{"formula": "monoclinic Sc₃Cu₄Si₄", "sg": "C2/m", "case": "Ge on the Si site (3-fold site), 1 in 12", "xc": "LDA", "remark": "doubtful: it includes the strain energy of another functional's geometry", "substitution energy E_sub [eV]": 0.07}
{"formula": "hexagonal-diamond germanium", "case": "substitutional H, 1 in 48", "xc": "LDA", "substitution energy E_sub [eV]": 1.76}
{"formula": "cubic Sc₃SiC", "sg": "Pm3̄m", "case": "In on the Si site, 1 in 7", "xc": "r2SCAN", "substitution energy E_sub [eV]": -0.23}
{"formula": "orthorhombic ordered In₀.₆Ga₀.₄Sb", "sg": "F222", "case": "Ge on the Sb site (site 3 of 3), 1 in 15", "xc": "HSE06", "substitution energy E_sub [eV]": 1.06}